First-principles data

Ta2O5 in non-crystalline form, one N2 molecule, at one cell's lowest site, centred 2.61 Å from the nearest atom of the undisturbed glass, closest contact N to O 2.59 Å, at rest
functional: r²SCAN+rVV10
remark: a learned potential made the glass
overall charge on the molecule by Bader partitioning: -0.02 e
bond length r of the molecule: 1.111 Å
maximum displacement d_max of any glass atom: 0.27 Å
host strain energy: 0.15 eV

epitaxial Fe strained to the in-plane lattice of Ag(110)
functional: DFT-PBEsol
remark: the same calculation in r2SCAN+rVV10 missed its lab check on wetting; two layers have merged into one denser, buckled layer
ΔE per atom for adding monolayer 2 from unstrained bulk metal: 0.56 eV
ΔE per atom for adding monolayer 3 from unstrained bulk metal: -0.14 eV

amorphous In-Ga-O with In:Ga = 1:5, O atom (bonded to 3 Ga; 3.50 Å from the defect) at an O vacancy holding two H (charge +2; as one H on metal and a hydroxyl; the missing O was bonded to 1 In and 3 Ga; nearest metals Ga at 1.9 Å, Ga at 2.2 Å, Ga at 2.3 Å, In at 2.5 Å and Ga at 3.6 Å)
functional: LAK on r²SCAN geometries
remark: such values missed their lab check; a learned potential made the glass
C_Q (e²qQ/h) of ¹⁷O: 3.83 MHz

interstitial H near the interface of SiO2 on Si(001) under 1.5% biaxial compression, 5.7 Å into the amorphous SiO2 from interface 1, bonded to 1 O at charge +1, bonded to 1 Si at charge -1
functional: HISS
remark: one site in one model; a metastable level in HSE06; the same calculation in HSE06 missed its lab check
thermodynamic transition level ε(0/-1) relative to the Si valence band maximum: 0.56 eV

Ti(NH3)Cl3* → TiCl3* + NH3* on N/Ti-terminated TiN(100)
functional: harmonic transition-state theory on r²SCAN+rVV10//rev-vdW-DF2
remark: the same calculation in rev-vdW-DF2 missed its lab check on barriers
log10 k_fwd (s⁻¹) at 200 °C: 6.7
log10 k_fwd (s⁻¹) at 300 °C: 8.0
log10 k_fwd (s⁻¹) at 400 °C: 9.0

Mg2Rh in I4/mmm
functional: DFT-PBEsol
unit cell dimension a: 3.1671 Å
unit cell dimension c: 10.0475 Å

HCHO(ads) on NiAl(110) with Al/Ni termination
functional: optB88-vdW//rev-vdW-DF2
remark: the same calculation in rev-vdW-DF2 missed its lab check on binding energies
Gibbs free energy change on adsorption (harmonic) at 200 °C and 10 Pa: 0.06 eV
Gibbs free energy change on adsorption (harmonic) at 300 °C and 10 Pa: 0.32 eV
Gibbs free energy change on adsorption (harmonic) at 400 °C and 10 Pa: 0.58 eV

a-SiO2 (4.1 OH/nm²) bearing O-MoOF3* from O-H* + MoOF4 → O-MoOF3* + HF, reaction MoOF3* + H2 → MoHOF2* + HF, 1.45 nm² cell
functional: r²SCAN+rVV10
remark: one patch of a glass that a learned potential made; the slab has a lower form
d_TS(H–F) of the bond formed in the reaction: 1.21 Å
d_TS(Mo–H) of the bond formed in the reaction: 1.88 Å
interatomic H–H distance at the TS for a bond that breaks: 0.94 Å
Mo–F separation at the saddle point for the bond that breaks: 2.15 Å
lower bound on ν_imag of the transition state: 688 cm-1
zero-point energy of the transition state less that of the separated reactants: 0.12 eV